amorphous indium gallium zinc oxide with an atomic ratio of In:Ga:Zn = 5:1:3, 14 O atoms (those within 4 Å of the defect) at an O vacancy (charge +2; the missing O was bonded to 1 Ga and 2 Zn; nearest metals Zn at 2.4 Å, Zn at 2.5 Å, Ga at 2.7 Å, In at 2.9 Å and Ga at 3.4 Å)
functional: r2SCAN meta-GGA
remark: not checked against measurements; a learned potential made the glass; without the cell's charged background, about 0.2 eV higher per unit of positive charge
mean initial-state O 1s binding-energy shift (relative to the same atoms without the defect): 0.12 eV

amorphous ternary oxide containing indium and gallium in a mole ratio of 1 to 2, 12 O atoms (those within 4 Å of the defect) at interstitial H (charge -1; as H on metal; nearest metals In at 1.8 Å, Ga at 2.1 Å, Ga at 3.1 Å, Ga at 3.4 Å and Ga at 3.7 Å)
functional: r2SCAN meta-GGA
remark: not checked against measurements; a learned potential made the glass; usually not the lowest form at this charge; without the cell's charged background, about 0.2 eV higher per unit of positive charge
mean initial-state O 1s binding-energy shift (relative to the same atoms without the defect): -0.25 eV

amorphous InGaZnO₄, 12 non-hydroxyl O atoms (those within 4 Å of the defect) at interstitial H (charge -1; as a hydroxyl; nearest metals Ga at 2.3 Å, In at 2.4 Å, Ga at 2.4 Å, Ga at 2.6 Å and In at 3.0 Å)
functional: r2SCAN meta-GGA
remark: not checked against measurements; a learned potential made the glass; metals trap two of the electrons, and in HSE06 such forms are almost never as stable as charge +1; includes a lasting rearrangement of the glass; without the cell's charged background, about 0.2 eV higher per unit of positive charge
mean initial-state O 1s binding-energy shift (relative to the same atoms without the defect): -0.09 eV

amorphous In-Ga-Zn oxide (In:Ga:Zn = 1:3:2), 20 non-hydroxyl O atoms (those within 4 Å of the defect) at an O vacancy holding two H (charge +2; as one H on metal and a hydroxyl; the missing O was bonded to 2 In and 1 Ga; nearest metals Ga at 1.9 Å, In at 2.1 Å, In at 2.2 Å, Ga at 3.2 Å and Ga at 3.2 Å)
functional: r2SCAN meta-GGA
remark: not checked against measurements; a learned potential made the glass; without the cell's charged background, about 0.2 eV higher per unit of positive charge
mean initial-state O 1s binding-energy shift (relative to the same atoms without the defect): 0.33 eV

amorphous indium gallium zinc oxide with an atomic ratio of In:Ga:Zn = 1:1:2, 12 O atoms (those within 4 Å of the defect) at interstitial H (charge -1; as H on metal; nearest metals Zn at 1.7 Å, Zn at 1.7 Å, Zn at 2.7 Å, In at 2.9 Å and Zn at 3.0 Å)
functional: r2SCAN meta-GGA
remark: not checked against measurements; a learned potential made the glass; usually not the lowest form at this charge; without the cell's charged background, about 0.2 eV higher per unit of positive charge
mean initial-state O 1s binding-energy shift (relative to the same atoms without the defect): 0.01 eV

amorphous In-Ga oxide (In:Ga = 1:1), 14 non-hydroxyl O atoms (those within 4 Å of the defect) at interstitial H (charge -1; as a hydroxyl; nearest metals Ga at 2.4 Å, Ga at 2.5 Å, In at 2.7 Å, In at 2.7 Å and Ga at 2.7 Å)
functional: r2SCAN meta-GGA
remark: not checked against measurements; a learned potential made the glass; metals trap two of the electrons, and in HSE06 such forms are almost never as stable as charge +1; includes a lasting rearrangement of the glass; without the cell's charged background, about 0.2 eV higher per unit of positive charge
mean initial-state O 1s binding-energy shift (relative to the same atoms without the defect): -0.02 eV

amorphous In-Ga-Zn oxide (In:Ga:Zn = 1:2:1), 12 O atoms (those within 4 Å of the defect) at an O vacancy (charge 0; the missing O was bonded to 2 Ga and 1 Zn; nearest metals Ga at 1.5 Å, Ga at 1.6 Å, Zn at 2.1 Å, Zn at 3.4 Å and Ga at 3.5 Å)
functional: r2SCAN meta-GGA
remark: not checked against measurements; a learned potential made the glass
mean initial-state O 1s binding-energy shift (relative to the same atoms without the defect): 0.02 eV

amorphous ternary oxide containing gallium and zinc in a mole ratio of 1 to 1, 12 O atoms (those within 4 Å of the defect) at an O vacancy holding one H (charge -1; as H on metal; the missing O was bonded to 2 Ga and 2 Zn; nearest metals Zn at 1.9 Å, Ga at 2.1 Å, Ga at 2.1 Å, Zn at 2.2 Å and Zn at 3.2 Å)
functional: r2SCAN meta-GGA
remark: not checked against measurements; a learned potential made the glass; metals trap two of the electrons, and in HSE06 such forms are almost never as stable as charge +1; without the cell's charged background, about 0.2 eV higher per unit of positive charge
mean initial-state O 1s binding-energy shift (relative to the same atoms without the defect): -0.18 eV

amorphous indium gallium zinc oxide with an atomic ratio of In:Ga:Zn = 2:2:1, 11 non-hydroxyl O atoms (those within 4 Å of the defect) at interstitial H (charge -1; as a hydroxyl; nearest metals Ga at 2.6 Å, In at 2.6 Å, Ga at 2.6 Å, In at 2.7 Å and Ga at 3.1 Å)
functional: r2SCAN meta-GGA
remark: not checked against measurements; a learned potential made the glass; it may ionize in a larger cell; metals trap two of the electrons, and in HSE06 such forms are almost never as stable as charge +1; without the cell's charged background, about 0.2 eV higher per unit of positive charge
mean initial-state O 1s binding-energy shift (relative to the same atoms without the defect): 0.06 eV

amorphous indium gallium zinc oxide with an atomic ratio of In:Ga:Zn = 3:1:1, 98 O atoms, undefected host, quenched structure no. 1
functional: r2SCAN meta-GGA
remark: not checked against measurements; a learned potential made the glass
mean initial-state O 1s binding-energy shift (of the 12 bonded to 3 In and 1 Ga, relative to the mean of all): 0.23 eV
mean initial-state O 1s binding-energy shift (of the 11 bonded to 3 In and 1 Zn, relative to the mean of all): -0.05 eV
mean initial-state O 1s binding-energy shift (of the 12 bonded to 4 In, relative to the mean of all): 0.15 eV
mean initial-state O 1s binding-energy shift (of the 6 bonded to 1 In and 2 Ga, relative to the mean of all): -0.11 eV
mean initial-state O 1s binding-energy shift (of the 4 bonded to 1 In, 1 Ga and 1 Zn, relative to the mean of all): -0.40 eV
mean initial-state O 1s binding-energy shift (of the 4 bonded to 1 In, 1 Ga and 2 Zn, relative to the mean of all): 0.13 eV

amorphous ternary oxide containing indium and zinc in a mole ratio of 1 to 2, 12 O atoms (those within 4 Å of the defect) at an O vacancy (charge 0; the missing O was bonded to 2 In and 3 Zn; nearest metals Zn at 2.0 Å, In at 2.0 Å, Zn at 2.1 Å, In at 2.2 Å and Zn at 2.5 Å)
functional: r2SCAN meta-GGA
remark: not checked against measurements; a learned potential made the glass; it may ionize in a larger cell
mean initial-state O 1s binding-energy shift (relative to the same atoms without the defect): 0.01 eV

amorphous In-Zn oxide (In:Zn = 5:1), 15 O atoms (those within 4 Å of the defect) at an O vacancy holding two H (charge 0; as two H on metals; the missing O was bonded to 3 In; nearest metals In at 2.0 Å, In at 2.1 Å, In at 2.3 Å, In at 2.8 Å and In at 3.3 Å)
functional: r2SCAN meta-GGA
remark: not checked against measurements; a learned potential made the glass
mean initial-state O 1s binding-energy shift (relative to the same atoms without the defect): -0.01 eV

atomistic model 3 of SiO₂ on the basal planes of 4H-SiC, model's 3 O atoms bonded to one C and one Si in the amorphous SiO2 in a stack
functional: PBEsol on HSE06 geometries
remark: atoms' shifts narrowly missed their lab check; one small model of the interface
mean initial-state O 1s binding-energy shift (relative to the mean line inside the amorphous SiO2): 0.39 eV
lowest initial-state O 1s binding-energy shift (relative to the mean line inside the amorphous SiO2): 0.25 eV
highest initial-state O 1s binding-energy shift (relative to the mean line inside the amorphous SiO2): 0.61 eV

amorphous Ga₂O₃, 14 O atoms (those within 4 Å of the defect) at an O vacancy holding one H (charge -1; as H on metal; the missing O was bonded to 3 Ga; nearest metals Ga at 1.3 Å, Ga at 1.8 Å, Ga at 2.5 Å, Ga at 3.0 Å and Ga at 3.1 Å)
functional: r2SCAN meta-GGA
remark: not checked against measurements; a learned potential made the glass; metals trap two of the electrons, and in HSE06 such forms are almost never as stable as charge +1; without the cell's charged background, about 0.2 eV higher per unit of positive charge
mean initial-state O 1s binding-energy shift (relative to the same atoms without the defect): -0.06 eV

amorphous indium gallium zinc oxide with an atomic ratio of In:Ga:Zn = 4:2:3, 13 non-hydroxyl O atoms (those within 4 Å of the defect) at interstitial H (charge -1; as a hydroxyl; nearest metals In at 2.3 Å, Zn at 2.5 Å, In at 2.6 Å, Zn at 2.8 Å and In at 2.9 Å)
functional: r2SCAN meta-GGA
remark: not checked against measurements; a learned potential made the glass; metals trap two of the electrons, and in HSE06 such forms are almost never as stable as charge +1; includes a lasting rearrangement of the glass; without the cell's charged background, about 0.2 eV higher per unit of positive charge
mean initial-state O 1s binding-energy shift (relative to the same atoms without the defect): 0.07 eV

amorphous Ga-Zn oxide (Ga:Zn = 5:1), 12 non-hydroxyl O atoms (those within 4 Å of the defect) at interstitial H (charge -1; as a hydroxyl; nearest metals Ga at 2.3 Å, Ga at 2.4 Å, Ga at 2.4 Å, Ga at 2.9 Å and Ga at 3.0 Å)
functional: r2SCAN meta-GGA
remark: not checked against measurements; a learned potential made the glass; metals trap two of the electrons, and in HSE06 such forms are almost never as stable as charge +1; without the cell's charged background, about 0.2 eV higher per unit of positive charge
mean initial-state O 1s binding-energy shift (relative to the same atoms without the defect): -0.33 eV

amorphous ternary oxide containing indium and zinc in a mole ratio of 1 to 1, 21 O atoms (those within 4 Å of the defect) at an O vacancy holding one H (charge -1; as H on metal; the missing O was bonded to 3 In and 1 Zn; nearest metals In at 1.7 Å, In at 2.3 Å, In at 2.5 Å, In at 2.5 Å and Zn at 3.5 Å)
functional: r2SCAN meta-GGA
remark: not checked against measurements; a learned potential made the glass; it may ionize in a larger cell; metals trap two of the electrons, and in HSE06 such forms are almost never as stable as charge +1; without the cell's charged background, about 0.2 eV higher per unit of positive charge
mean initial-state O 1s binding-energy shift (relative to the same atoms without the defect): -0.12 eV

a-La₂O₃/a-SiO₂ stack, model's 34 O atoms bonded to four La in the amorphous La2O3 in a stack
functional: PBEsol on HSE06 geometries
remark: atoms' shifts narrowly missed their lab check; one small model of the interface
mean initial-state O 1s binding-energy shift (relative to the mean line inside the amorphous La2O3): 0.04 eV
lowest initial-state O 1s binding-energy shift (relative to the mean line inside the amorphous La2O3): -0.26 eV
highest initial-state O 1s binding-energy shift (relative to the mean line inside the amorphous La2O3): 0.43 eV

amorphous indium gallium zinc oxide with an atomic ratio of In:Ga:Zn = 1:1:4, 10 O atoms (those within 4 Å of the defect) at an O vacancy (charge 0; the missing O was bonded to 1 In, 1 Ga and 1 Zn; nearest metals In at 1.1 Å, Zn at 1.8 Å, Ga at 2.9 Å, Zn at 3.1 Å and Zn at 3.3 Å)
functional: r2SCAN meta-GGA
remark: not checked against measurements; a learned potential made the glass
mean initial-state O 1s binding-energy shift (relative to the same atoms without the defect): -0.04 eV

amorphous indium gallium zinc oxide with an atomic ratio of In:Ga:Zn = 2:1:1, 11 O atoms (those within 4 Å of the defect) at interstitial H (charge -1; as H on metal; nearest metals In at 1.9 Å, In at 2.0 Å, Ga at 3.2 Å, Ga at 3.3 Å and In at 3.3 Å)
functional: r2SCAN meta-GGA
remark: not checked against measurements; a learned potential made the glass; usually not the lowest form at this charge; without the cell's charged background, about 0.2 eV higher per unit of positive charge
mean initial-state O 1s binding-energy shift (relative to the same atoms without the defect): -0.10 eV

amorphous indium gallium zinc oxide with an atomic ratio of In:Ga:Zn = 1:3:6, 16 O atoms (those within 4 Å of the defect) at an O vacancy holding one H (charge -1; as H on metal; the missing O was bonded to 1 Ga and 3 Zn; nearest metals Zn at 1.4 Å, Zn at 1.4 Å, Zn at 1.6 Å, Zn at 3.4 Å and Zn at 3.4 Å)
functional: r2SCAN meta-GGA
remark: not checked against measurements; a learned potential made the glass; metals trap two of the electrons, and in HSE06 such forms are almost never as stable as charge +1; without the cell's charged background, about 0.2 eV higher per unit of positive charge
mean initial-state O 1s binding-energy shift (relative to the same atoms without the defect): -0.15 eV

amorphous indium gallium zinc oxide with an atomic ratio of In:Ga:Zn = 3:1:2, 12 O atoms (those within 4 Å of the defect) at interstitial H (charge -1; as H on metal; nearest metals In at 1.8 Å, Ga at 2.2 Å, Zn at 2.3 Å, In at 3.1 Å and In at 3.3 Å)
functional: r2SCAN meta-GGA
remark: not checked against measurements; a learned potential made the glass; usually not the lowest form at this charge; without the cell's charged background, about 0.2 eV higher per unit of positive charge
mean initial-state O 1s binding-energy shift (relative to the same atoms without the defect): -0.15 eV

model structure 4 for the SiO₂-on-Si(001) system, model's 2 O atoms bonded to one H and one Si in the amorphous SiO2 in a stack
functional: PBEsol on HSE06 geometries
remark: atoms' shifts narrowly missed their lab check; one small model of the interface
mean initial-state O 1s binding-energy shift (relative to the mean line inside the amorphous SiO2): -0.29 eV
lowest initial-state O 1s binding-energy shift (relative to the mean line inside the amorphous SiO2): -0.43 eV
highest initial-state O 1s binding-energy shift (relative to the mean line inside the amorphous SiO2): -0.15 eV

amorphous In₂O₃, 10 O atoms (those within 4 Å of the defect) at interstitial H (charge -1; as H on metal; nearest metals In at 1.8 Å, In at 1.9 Å, In at 2.8 Å, In at 2.9 Å and In at 3.5 Å)
functional: r2SCAN meta-GGA
remark: not checked against measurements; a learned potential made the glass; usually not the lowest form at this charge; without the cell's charged background, about 0.2 eV higher per unit of positive charge
mean initial-state O 1s binding-energy shift (relative to the same atoms without the defect): -0.07 eV